Calculated properties

Crystal & Space group & Case & measured & Functional & K$_{0}$ [GPa] \\
\hline
MgAgAs-type LuAuSn & - & - & - & DFT-PBEsol & 96 \\
BeZn2S3 & P3m1 & - & - & PET-OMAD-S (machine-learned potential) & 81 \\
RbIn & Fd-3m & - & - & DFT-PBEsol & 16 \\
Al3 Ni1 Pt1 Rh1 & P4mm & - & - & DFT (r2SCAN) & 197 \\
Ga1 N2 Sc1 & P3m1 & - & - & DFT-PBEsol & 157 \\
CaAl2Ga2 & P-3m1 & - & - & DFT-PBEsol & 51 \\
rocksalt zirconium carbide & Fm$\bar{3}$m & at 3 GPa & ZrC (rock salt, Fm-3m) at ambient pressure: bulk modulus = 223 GPa (single crystal, from measured single-crystal elastic constants) & DFT-PBEsol & 249 \\
Hf1 N4 V2 Zr1 & P4/mmm & - & - & DFT-PBEsol & 257 \\
C2 Mo1 Nb1 Ta1 & R3m & - & - & DFT-PBEsol & 290 \\
Si1 Sn1 & P3m1 & - & - & PET-OMAD-S (machine-learned potential) & 57 \\
Al2 C1 N1 Nb4 & P$\bar{3}$m1 & - & - & PET-MAD-S 1.6 (machine-learned potential) & 179 \\
Au1 In1 Pd2 & P3m1 & - & - & PET-OMat-S (machine-learned potential) & 113 \\